Sc4Pt3Au in R-3m, no. 166, gold-197 Mössbauer spectra
functional: r2SCAN
QS(Au): -0.05 mm/s
principal EFG component Vzz at the Au site: -0.47 ×10²¹ V/m²
ηQ(Au): 0.00

La8Ir3Te4S in R-3m, no. 166, iridium-193 Mössbauer spectra
functional: r²SCAN+rVV10
QS(Ir): -1.36 mm/s
principal EFG component Vzz at the Ir site: -8.77 ×10²¹ V/m²
ηQ(Ir): 0.14

Pd2AuIn in Pmma, no. 51, gold-197 Mössbauer spectra
functional: r2SCAN
QS(Au): -0.57 mm/s
principal EFG component Vzz at the Au site: -4.72 ×10²¹ V/m²
ηQ(Au): 0.94

TaIr2Zn in Pmmm, no. 47, iridium-193 Mössbauer spectra
functional: r2SCAN
QS(Ir): 2.73 mm/s
principal EFG component Vzz at the Ir site: 17.7 ×10²¹ V/m²
ηQ(Ir): 0.01

FrAu in Cmcm, no. 63, gold-197 Mössbauer spectra
functional: r2SCAN
QS(Au): 2.17 mm/s
principal EFG component Vzz at the Au site: 18.8 ×10²¹ V/m²
ηQ(Au): 0.73

V2IrPd in Pmmn, no. 59, iridium-193 Mössbauer spectra
functional: r2SCAN
QS(Ir): 0.52 mm/s
principal EFG component Vzz at the Ir site: 3.12 ×10²¹ V/m²
ηQ(Ir): 0.66

Ca4Au2Bi5 in P2/m, no. 10, gold-197 Mössbauer spectra
functional: r²SCAN+rVV10
QS(Au): 3.41 mm/s
principal EFG component Vzz at the Au site: 30.5 ×10²¹ V/m²
ηQ(Au): 0.59

Pt2IrTe6 in C2/m, 193Ir Mössbauer spectrum
functional: r²SCAN+rVV10
QS(Ir): 1.82 mm/s
principal EFG component Vzz at the Ir site: 11.8 ×10²¹ V/m²
ηQ(Ir): 0.07

AuF in Pnma, no. 62, gold-197 Mössbauer spectra
functional: r²SCAN+rVV10
QS(Au): 0.42 mm/s
principal EFG component Vzz at the Au site: 3.96 ×10²¹ V/m²
ηQ(Au): 0.09

Y3AuAl3Sn2 in P-62m, 197Au Mössbauer spectrum
functional: r2SCAN
QS(Au): -0.81 mm/s
principal EFG component Vzz at the Au site: -7.62 ×10²¹ V/m²
ηQ(Au): 0.00

Sc4AuZn3 in P4/mmm, no. 123, gold-197 Mössbauer spectra
functional: r2SCAN
QS(Au): -1.09 mm/s
principal EFG component Vzz at the Au site: -10.3 ×10²¹ V/m²
ηQ(Au): 0.00

Er5Au2Bi in I4/mcm, no. 140, gold-197 Mössbauer spectra
functional: r2SCAN
QS(Au): -2.20 mm/s
principal EFG component Vzz at the Au site: -19.6 ×10²¹ V/m²
ηQ(Au): 0.59

Ag2AuSn4 in C2/m, no. 12, gold-197 Mössbauer spectra
functional: r2SCAN
QS(Au): -0.23 mm/s
principal EFG component Vzz at the Au site: -1.95 ×10²¹ V/m²
ηQ(Au): 0.91

Y3Pt2Au in P4/mmm, 197Au Mössbauer spectrum
functional: r2SCAN
QS(Au): 0.38 mm/s
principal EFG component Vzz at the Au site: 3.61 ×10²¹ V/m²
ηQ(Au): 0.00

RbAu2PS4 in I222, no. 23, gold-197 Mössbauer spectra
functional: r²SCAN+rVV10
QS(Au): -4.90 mm/s
principal EFG component Vzz at the Au site: -45.8 ×10²¹ V/m²
ηQ(Au): 0.23

RuIrSi2 in Cm, no. 8, iridium-193 Mössbauer spectra
functional: r2SCAN
QS(Ir): 3.17 mm/s
principal EFG component Vzz at the Ir site: 18.0 ×10²¹ V/m²
ηQ(Ir): 0.97

YIrSi2 in Immm, no. 71, iridium-193 Mössbauer spectra
functional: r2SCAN
QS(Ir): -2.83 mm/s
principal EFG component Vzz at the Ir site: -17.4 ×10²¹ V/m²
ηQ(Ir): 0.58

ScIr3Si7 in R-3c, no. 167, iridium-193 Mössbauer spectra
functional: r2SCAN
QS(Ir): -1.65 mm/s
principal EFG component Vzz at the Ir site: -10.0 ×10²¹ V/m²
ηQ(Ir): 0.64

Ti3AuCN in P-3m1, no. 164, gold-197 Mössbauer spectra
functional: r2SCAN
QS(Au): -3.58 mm/s
principal EFG component Vzz at the Au site: -33.8 ×10²¹ V/m²
ηQ(Au): 0.00

NaAuBr4·2H2O in Pnma, no. 62, gold-197 Mössbauer spectra
functional: r²SCAN+rVV10
QS(Au): -0.23 mm/s
principal EFG component Vzz at the Au site: -2.07 ×10²¹ V/m²
ηQ(Au): 0.40

NiIrVS4 in Imma, no. 74, iridium-193 Mössbauer spectra
functional: r2SCAN
QS(Ir): -1.08 mm/s
principal EFG component Vzz at the Ir site: -7.00 ×10²¹ V/m²
ηQ(Ir): 0.00

Hf2AuZn6 in P-3m1, 197Au Mössbauer spectrum
functional: r2SCAN
QS(Au): 0.77 mm/s
principal EFG component Vzz at the Au site: 7.28 ×10²¹ V/m²
ηQ(Au): 0.00

La2Ir in Pnma, no. 62, iridium-193 Mössbauer spectra
functional: r2SCAN
QS(Ir): 1.25 mm/s
principal EFG component Vzz at the Ir site: 7.68 ×10²¹ V/m²
ηQ(Ir): 0.58

K4Au2BiAs in Amm2, no. 38, gold-197 Mössbauer spectra
functional: r²SCAN+rVV10
QS(Au): -4.95 mm/s
principal EFG component Vzz at the Au site: -46.6 ×10²¹ V/m²
ηQ(Au): 0.09

Hf4AuInN2 in P-6m2, no. 187, gold-197 Mössbauer spectra
functional: r2SCAN
QS(Au): -5.74 mm/s
principal EFG component Vzz at the Au site: -54.1 ×10²¹ V/m²
ηQ(Au): 0.00

Er2Au in Pnma, no. 62, gold-197 Mössbauer spectra
functional: r2SCAN
QS(Au): -2.16 mm/s
principal EFG component Vzz at the Au site: -18.0 ×10²¹ V/m²
ηQ(Au): 0.91

Ir2HfGa in P4/mmm, no. 123, iridium-193 Mössbauer spectra
functional: r2SCAN
QS(Ir): 2.97 mm/s
principal EFG component Vzz at the Ir site: 17.3 ×10²¹ V/m²
ηQ(Ir): 0.84

Cu2Au4Zn in I4/mmm, no. 139, gold-197 Mössbauer spectra
functional: r2SCAN
QS(Au): 1.93 mm/s
principal EFG component Vzz at the Au site: 17.4 ×10²¹ V/m²
ηQ(Au): 0.50

Sr2Au6AlSi in R-3m, 197Au Mössbauer spectrum
functional: r2SCAN
QS(Au): -2.25 mm/s
principal EFG component Vzz at the Au site: -20.7 ×10²¹ V/m²
ηQ(Au): 0.41

Nb2IrB2 in Immm, no. 71, iridium-193 Mössbauer spectra
functional: r2SCAN
QS(Ir): 1.53 mm/s
principal EFG component Vzz at the Ir site: 9.79 ×10²¹ V/m²
ηQ(Ir): 0.27

BaMnIrO6 in P312, no. 149, iridium-193 Mössbauer spectra
functional: r2SCAN
QS(Ir): 1.56 mm/s
principal EFG component Vzz at the Ir site: 10.1 ×10²¹ V/m²
ηQ(Ir): 0.00

AuGe4Te5 in I4/mmm, 197Au Mössbauer spectrum
functional: r²SCAN+rVV10
QS(Au): -0.08 mm/s